An O atom (neighbours Ga at 1.81 Å (which has 4 O), Zn at 1.93 Å (4 O), Zn at 1.95 Å (4 O)) in amorphous InGaZnO4 of low density (5.24 g/cm³) (defect-free, quenched sample 5, 1 eV broadening, energy scale calibrated to ZnO's measured peak) was studied in r2SCAN with half a core hole (remark: not checked against measurements; a learned potential made the glass), where its peak cross-section of the O K-edge absorption (1st of 3 peaks) equals 0.65 Mb, its peak cross-section of the O K-edge absorption (2nd of 3 peaks) equals 1.01 Mb and its peak cross-section of the O K-edge absorption (3rd of 3 peaks) equals 1.14 Mb.

Within LAK with a full core hole on r2SCAN geometries, an O atom (neighbours Ga at 1.83 Å (which has 4 O), Ga at 1.92 Å (5 O), Zn at 1.93 Å (5 O)) in a-Ga-Zn-O (cation ratio Ga:Zn = 1:1) (non-defective cell, melt-quench realization 1, spectrum broadened by 1 eV, photon energies calibrated using the experimental ZnO peak) (remark: not checked against measurements; a learned potential made the glass) is found to have a peak cross-section of the O K-edge absorption (1st of 3 peaks) of 1.11 Mb, a peak cross-section of the O K-edge absorption (2nd of 3 peaks) of 0.65 Mb and a peak cross-section of the O K-edge absorption (3rd of 3 peaks) of 0.47 Mb.

An O atom (neighbours Ga at 1.84 Å (which has 5 O), Ga at 1.93 Å (5 O), Ga at 1.94 Å (5 O)) in amorphous Ga2O3 (non-defective cell, melt-quench realization 5, spectrum broadened by 1 eV, photon energies calibrated using the experimental ZnO peak) was studied in r2SCAN with half a core hole (remark: not checked against measurements; a learned potential made the glass), where its peak cross-section of the O K-edge absorption (1st of 3 peaks) equals 1.05 Mb, its peak cross-section of the O K-edge absorption (2nd of 3 peaks) equals 0.93 Mb and its peak cross-section of the O K-edge absorption (3rd of 3 peaks) equals 0.80 Mb.

An O atom (neighbours Zn at 1.92 Å (which has 4 O), In at 2.12 Å (6 O), Zn at 2.16 Å (5 O), In at 2.16 Å (5 O)) in a-In–Ga–Zn–O with cation ratio In:Ga:Zn = 5:1:6 (non-defective cell, melt-quench realization 7, spectrum broadened by 1 eV, photon energies calibrated using the experimental ZnO peak) was studied in r2SCAN with a full core hole (remark: not checked against measurements; a learned potential made the glass), where its peak cross-section of the O K-edge absorption (1st of 3 peaks) equals 0.82 Mb, its peak cross-section of the O K-edge absorption (2nd of 3 peaks) equals 0.82 Mb and its peak cross-section of the O K-edge absorption (3rd of 3 peaks) equals 0.40 Mb.

An O atom (of a hydroxyl; neighbours Zn at 1.99 Å (which has 4 O), In at 2.12 Å (6 O), In at 2.55 Å (6 O); H at 0.985 Å; 0.98 Å from the defect) at interstitial H (charge +1; as a hydroxyl; nearest metals Zn at 2.5 Å, Zn at 2.7 Å, Ga at 2.8 Å, In at 2.8 Å and In at 2.9 Å) in a-In–Ga–Zn–O with cation ratio In:Ga:Zn = 2:2:1 (spectral broadening 1 eV, measured ZnO peak used as the energy calibration standard) was studied in LAK with a full core hole on r2SCAN geometries (remark: not checked against measurements; a learned potential made the glass), where its peak cross-section of the O K-edge absorption (the only peak) equals 1.32 Mb.

An O atom (neighbours In at 2.07 Å (which has 5 O), In at 2.10 Å (6 O), In at 2.10 Å (5 O)) in a-In–Ga–Zn–O with cation ratio In:Ga:Zn = 3:1:1 (non-defective cell, melt-quench realization 5, spectrum broadened by 1 eV, photon energies calibrated using the experimental ZnO peak) was studied in r2SCAN with a full core hole (remark: not checked against measurements; a learned potential made the glass), where its peak cross-section of the O K-edge absorption (1st of 5 peaks) equals 0.72 Mb, its peak cross-section of the O K-edge absorption (2nd of 5 peaks) equals 0.74 Mb, its peak cross-section of the O K-edge absorption (3rd of 5 peaks) equals 0.71 Mb, its peak cross-section of the O K-edge absorption (4th of 5 peaks) equals 0.41 Mb and its peak cross-section of the O K-edge absorption (5th of 5 peaks) equals 0.39 Mb.

Within LAK with a full core hole on r2SCAN geometries, an O atom (of a hydroxyl; neighbours In at 2.18 Å (which has 6 O), In at 2.20 Å (5 O), In at 2.33 Å (6 O); H at 0.971 Å; 0.97 Å from the defect) at interstitial H (charge +1; as a hydroxyl; nearest metals In at 2.7 Å, In at 2.7 Å, In at 2.8 Å, Ga at 3.1 Å and In at 3.5 Å) in amorphous In-Ga oxide (In:Ga = 3:1) (1 eV broadening, energy scale calibrated to ZnO's measured peak) (remark: not checked against measurements; a learned potential made the glass) is found to have a peak cross-section of the O K-edge absorption (1st of 3 peaks) of 1.64 Mb, a peak cross-section of the O K-edge absorption (2nd of 3 peaks) of 0.67 Mb and a peak cross-section of the O K-edge absorption (3rd of 3 peaks) of 0.64 Mb.

An O atom (neighbours Zn at 1.96 Å (which has 4 O), Zn at 1.97 Å (5 O), In at 2.14 Å (5 O), In at 2.15 Å (6 O)) in a-In–Ga–Zn–O with cation ratio In:Ga:Zn = 2:1:2 (non-defective cell, melt-quench realization 7, spectrum broadened by 1 eV, photon energies calibrated using the experimental ZnO peak) was studied in LAK with a full core hole on r2SCAN geometries (remark: not checked against measurements; a learned potential made the glass), where its peak cross-section of the O K-edge absorption (1st of 4 peaks) equals 0.68 Mb, its peak cross-section of the O K-edge absorption (2nd of 4 peaks) equals 1.04 Mb, its peak cross-section of the O K-edge absorption (3rd of 4 peaks) equals 0.82 Mb and its peak cross-section of the O K-edge absorption (4th of 4 peaks) equals 0.42 Mb.

An O atom (neighbours Ga at 1.80 Å (which has 4 O), Ga at 1.86 Å (4 O), In at 2.50 Å (6 O)) in a-In–Ga–Zn–O with cation ratio In:Ga:Zn = 1:4:1 (non-defective cell, melt-quench realization 1, spectrum broadened by 1 eV, photon energies calibrated using the experimental ZnO peak) was studied in LAK with a full core hole on r2SCAN geometries (remark: not checked against measurements; a learned potential made the glass), where its peak cross-section of the O K-edge absorption (1st of 4 peaks) equals 1.04 Mb, its peak cross-section of the O K-edge absorption (2nd of 4 peaks) equals 0.98 Mb, its peak cross-section of the O K-edge absorption (3rd of 4 peaks) equals 0.44 Mb and its peak cross-section of the O K-edge absorption (4th of 4 peaks) equals 0.35 Mb.

Within LAK with a full core hole on r2SCAN geometries, an O atom (of a hydroxyl; neighbours Zn at 2.04 Å (which has 4 O), In at 2.16 Å (6 O), Zn at 2.20 Å (5 O); H at 0.974 Å; 0.97 Å from the defect) at interstitial H (charge +1; as a hydroxyl; nearest metals Zn at 2.4 Å, Zn at 2.5 Å, Zn at 2.5 Å, In at 2.6 Å and Zn at 2.6 Å) in amorphous In-Zn oxide (In:Zn = 1:2) (1 eV broadening, energy scale calibrated to ZnO's measured peak) (remark: not checked against measurements; a learned potential made the glass) is found to have a peak cross-section of the O K-edge absorption (1st of 2 peaks) of 1.82 Mb and a peak cross-section of the O K-edge absorption (2nd of 2 peaks) of 0.72 Mb.

An O atom (of a hydroxyl; neighbours Zn at 2.01 Å (which has 4 O), Zn at 2.14 Å (4 O), In at 2.49 Å (6 O); H at 0.976 Å; 0.98 Å from the defect) at interstitial H (charge +1; as a hydroxyl; nearest metals Zn at 2.4 Å, Zn at 2.4 Å, Zn at 2.6 Å, Zn at 2.6 Å and In at 2.7 Å) in a-In-Zn-O (cation ratio In:Zn = 1:5) (spectral broadening 1 eV, measured ZnO peak used as the energy calibration standard) was studied in r2SCAN with half a core hole (remark: not checked against measurements; a learned potential made the glass), where its peak cross-section of the O K-edge absorption (1st of 2 peaks) equals 1.61 Mb and its peak cross-section of the O K-edge absorption (2nd of 2 peaks) equals 0.52 Mb.

An O atom (neighbours Ga at 1.82 Å (which has 4 O), Zn at 1.95 Å (4 O), Ga at 1.98 Å (5 O)) in a-In–Ga–Zn–O with cation ratio In:Ga:Zn = 3:2:1 (non-defective cell, melt-quench realization 6, spectrum broadened by 1 eV, photon energies calibrated using the experimental ZnO peak) was studied in r2SCAN with half a core hole (remark: not checked against measurements; a learned potential made the glass), where its peak cross-section of the O K-edge absorption (1st of 3 peaks) equals 1.29 Mb, its peak cross-section of the O K-edge absorption (2nd of 3 peaks) equals 0.91 Mb and its peak cross-section of the O K-edge absorption (3rd of 3 peaks) equals 0.41 Mb.

An O atom (neighbours Ga at 1.83 Å (which has 4 O), Ga at 1.88 Å (4 O), Zn at 2.06 Å (4 O); 2.06 Å from the defect) at an O vacancy (charge +2; the missing O was bonded to 3 Ga; nearest metals Ga at 2.1 Å, Ga at 2.1 Å, Ga at 2.6 Å, Ga at 2.8 Å and Zn at 2.9 Å) in a-Ga-Zn-O (cation ratio Ga:Zn = 2:1) (spectral broadening 1 eV, measured ZnO peak used as the energy calibration standard) was studied in LAK with a full core hole on r2SCAN geometries (remark: not checked against measurements; a learned potential made the glass), where its peak cross-section of the O K-edge absorption (1st of 2 peaks) equals 1.11 Mb and its peak cross-section of the O K-edge absorption (2nd of 2 peaks) equals 0.90 Mb.

Within r2SCAN with a full core hole, an O atom (neighbours In at 2.05 Å (which has 5 O), In at 2.09 Å (6 O), In at 2.19 Å (6 O); 2.94 Å from the defect) at an O vacancy (charge 0; the missing O was bonded to 1 In, 2 Ga and 1 Zn; nearest metals Ga at 1.6 Å, Ga at 1.6 Å, In at 2.2 Å, Zn at 2.4 Å and In at 3.7 Å) in amorphous In-Ga-Zn oxide (In:Ga:Zn = 2:1:1) (1 eV broadening, energy scale calibrated to ZnO's measured peak) (remark: not checked against measurements; a learned potential made the glass) is found to have a peak cross-section of the O K-edge absorption (1st of 2 peaks) of 0.83 Mb and a peak cross-section of the O K-edge absorption (2nd of 2 peaks) of 0.82 Mb.

Within r2SCAN with a full core hole, an O atom (neighbours Ga at 1.90 Å (which has 4 O), Zn at 2.04 Å (4 O), Zn at 2.19 Å (4 O), In at 2.21 Å (5 O); 2.19 Å from the defect) at an O vacancy (charge 0; the missing O was bonded to 3 In and 1 Zn; nearest metals In at 2.2 Å, In at 2.3 Å, Zn at 2.4 Å, Zn at 3.2 Å and Zn at 3.2 Å) in a-In–Ga–Zn–O with cation ratio In:Ga:Zn = 2:1:3 (spectral broadening 1 eV, measured ZnO peak used as the energy calibration standard) (remark: not checked against measurements; a learned potential made the glass; it may ionize in a larger cell; includes a lasting rearrangement of the glass) is found to have a peak cross-section of the O K-edge absorption (1st of 2 peaks) of 1.20 Mb and a peak cross-section of the O K-edge absorption (2nd of 2 peaks) of 0.40 Mb.

An O atom (neighbours Ga at 1.85 Å (which has 4 O), Ga at 1.91 Å (5 O), Ga at 2.00 Å (5 O)) in a-Ga-Zn-O (cation ratio Ga:Zn = 5:1) (non-defective cell, melt-quench realization 4, spectrum broadened by 1 eV, photon energies calibrated using the experimental ZnO peak) was studied in r2SCAN with half a core hole (remark: not checked against measurements; a learned potential made the glass), where its peak cross-section of the O K-edge absorption (1st of 4 peaks) equals 1.07 Mb, its peak cross-section of the O K-edge absorption (2nd of 4 peaks) equals 1.06 Mb, its peak cross-section of the O K-edge absorption (3rd of 4 peaks) equals 1.04 Mb and its peak cross-section of the O K-edge absorption (4th of 4 peaks) equals 0.89 Mb.

An O atom (neighbours Zn at 1.96 Å (which has 4 O), In at 2.03 Å (4 O), In at 2.07 Å (5 O)) in amorphous In-Ga-Zn oxide (In:Ga:Zn = 1:1:2) (defect-free, quenched sample 8, 1 eV broadening, energy scale calibrated to ZnO's measured peak) was studied in LAK with a full core hole on r2SCAN geometries (remark: not checked against measurements; a learned potential made the glass), where its peak cross-section of the O K-edge absorption (1st of 3 peaks) equals 0.76 Mb, its peak cross-section of the O K-edge absorption (2nd of 3 peaks) equals 0.82 Mb and its peak cross-section of the O K-edge absorption (3rd of 3 peaks) equals 0.35 Mb.

An O atom (neighbours Ga at 1.86 Å (which has 4 O), Ga at 1.95 Å (5 O), In at 2.13 Å (6 O)) in a-In-Ga-O (cation ratio In:Ga = 1:2) (non-defective cell, melt-quench realization 3, spectrum broadened by 1 eV, photon energies calibrated using the experimental ZnO peak) was studied in LAK with a full core hole on r2SCAN geometries (remark: not checked against measurements; a learned potential made the glass), where its peak cross-section of the O K-edge absorption (1st of 5 peaks) equals 1.06 Mb, its peak cross-section of the O K-edge absorption (2nd of 5 peaks) equals 0.61 Mb, its peak cross-section of the O K-edge absorption (3rd of 5 peaks) equals 0.80 Mb, its peak cross-section of the O K-edge absorption (4th of 5 peaks) equals 0.45 Mb and its peak cross-section of the O K-edge absorption (5th of 5 peaks) equals 0.46 Mb.

An O atom (neighbours Ga at 1.95 Å (which has 4 O), Ga at 1.98 Å (5 O), Ga at 2.01 Å (5 O), Ga at 2.27 Å (5 O); 3.87 Å from the defect) at an O vacancy (charge +2; the missing O was bonded to 1 In and 2 Ga; nearest metals Ga at 2.4 Å, Ga at 2.6 Å, In at 2.6 Å, In at 3.0 Å and Ga at 3.1 Å) in a-In-Ga-O (cation ratio In:Ga = 1:5) (spectral broadening 1 eV, measured ZnO peak used as the energy calibration standard) was studied in r2SCAN with half a core hole (remark: not checked against measurements; a learned potential made the glass; includes a lasting rearrangement of the glass), where its peak cross-section of the O K-edge absorption (1st of 3 peaks) equals 1.42 Mb, its peak cross-section of the O K-edge absorption (2nd of 3 peaks) equals 0.85 Mb and its peak cross-section of the O K-edge absorption (3rd of 3 peaks) equals 0.50 Mb.

Within LAK with a full core hole on r2SCAN geometries, an O atom (neighbours Ga at 1.82 Å (which has 4 O), Zn at 1.97 Å (4 O), In at 2.05 Å (5 O)) in a-In–Ga–Zn–O with cation ratio In:Ga:Zn = 1:2:1 (non-defective cell, melt-quench realization 6, spectrum broadened by 1 eV, photon energies calibrated using the experimental ZnO peak) (remark: not checked against measurements; a learned potential made the glass) is found to have a peak cross-section of the O K-edge absorption (1st of 2 peaks) of 1.10 Mb and a peak cross-section of the O K-edge absorption (2nd of 2 peaks) of 0.65 Mb.

An O atom (of a hydroxyl; neighbours In at 2.22 Å (which has 6 O), In at 2.25 Å (6 O), In at 2.27 Å (6 O); H at 0.985 Å; 0.98 Å from the defect) at interstitial H (charge +1; as a hydroxyl; nearest metals In at 2.4 Å, In at 2.7 Å, In at 2.8 Å, In at 2.9 Å and In at 3.7 Å) in amorphous In2O3 (spectral broadening 1 eV, measured ZnO peak used as the energy calibration standard) was studied in r2SCAN with half a core hole (remark: not checked against measurements; a learned potential made the glass), where its peak cross-section of the O K-edge absorption (1st of 2 peaks) equals 0.97 Mb and its peak cross-section of the O K-edge absorption (2nd of 2 peaks) equals 1.05 Mb.

Within LAK with a full core hole on r2SCAN geometries, an O atom (neighbours Ga at 1.86 Å (which has 4 O), Zn at 1.95 Å (4 O), Ga at 2.12 Å (5 O), Zn at 2.15 Å (4 O)) in a-Ga-Zn-O (cation ratio Ga:Zn = 1:2) (non-defective cell, melt-quench realization 1, spectrum broadened by 1 eV, photon energies calibrated using the experimental ZnO peak) (remark: not checked against measurements; a learned potential made the glass) is found to have a peak cross-section of the O K-edge absorption (1st of 2 peaks) of 1.23 Mb and a peak cross-section of the O K-edge absorption (2nd of 2 peaks) of 0.53 Mb.

An O atom (neighbours In at 2.12 Å (which has 6 O), In at 2.15 Å (5 O), In at 2.18 Å (6 O)) in a-In-Zn-O (cation ratio In:Zn = 5:1) (non-defective cell, melt-quench realization 1, spectrum broadened by 1 eV, photon energies calibrated using the experimental ZnO peak) was studied in r2SCAN with half a core hole (remark: not checked against measurements; a learned potential made the glass), where its peak cross-section of the O K-edge absorption (1st of 2 peaks) equals 1.23 Mb and its peak cross-section of the O K-edge absorption (2nd of 2 peaks) equals 0.80 Mb.

An O atom (neighbours Zn at 2.05 Å (which has 4 O), In at 2.08 Å (5 O), In at 2.13 Å (5 O), Zn at 2.21 Å (4 O); 2.48 Å from the defect) at an O vacancy (charge +2; the missing O was bonded to 2 In and 1 Zn; nearest metals Zn at 2.2 Å, In at 2.3 Å, In at 2.4 Å, Zn at 2.7 Å and In at 3.0 Å) in a-In–Ga–Zn–O with cation ratio In:Ga:Zn = 3:1:2 (spectral broadening 1 eV, measured ZnO peak used as the energy calibration standard) was studied in LAK with a full core hole on r2SCAN geometries (remark: not checked against measurements; a learned potential made the glass; includes a lasting rearrangement of the glass), where its peak cross-section of the O K-edge absorption (1st of 3 peaks) equals 1.06 Mb, its peak cross-section of the O K-edge absorption (2nd of 3 peaks) equals 0.69 Mb and its peak cross-section of the O K-edge absorption (3rd of 3 peaks) equals 0.68 Mb.

An O atom (neighbours Ga at 1.86 Å (which has 5 O), Zn at 1.87 Å (4 O), Zn at 1.91 Å (4 O); 2.98 Å from the defect) at an O vacancy (charge +2; the missing O was bonded to 1 Ga and 3 Zn; nearest metals Zn at 1.7 Å, Ga at 2.3 Å, Ga at 2.6 Å, Zn at 2.8 Å and Zn at 2.8 Å) in a-In–Ga–Zn–O with cation ratio In:Ga:Zn = 1:3:6 (spectral broadening 1 eV, measured ZnO peak used as the energy calibration standard) was studied in r2SCAN with half a core hole (remark: not checked against measurements; a learned potential made the glass; includes a lasting rearrangement of the glass), where its peak cross-section of the O K-edge absorption (1st of 3 peaks) equals 1.05 Mb, its peak cross-section of the O K-edge absorption (2nd of 3 peaks) equals 0.77 Mb and its peak cross-section of the O K-edge absorption (3rd of 3 peaks) equals 0.77 Mb.

An O atom (neighbours In at 2.07 Å (which has 5 O), In at 2.08 Å (6 O), In at 2.14 Å (6 O), Zn at 2.20 Å (5 O)) in amorphous In-Zn oxide (In:Zn = 2:1) (defect-free, quenched sample 8, 1 eV broadening, energy scale calibrated to ZnO's measured peak) was studied in LAK with a full core hole on r2SCAN geometries (remark: not checked against measurements; a learned potential made the glass), where its peak cross-section of the O K-edge absorption (1st of 3 peaks) equals 0.89 Mb, its peak cross-section of the O K-edge absorption (2nd of 3 peaks) equals 0.78 Mb and its peak cross-section of the O K-edge absorption (3rd of 3 peaks) equals 0.81 Mb.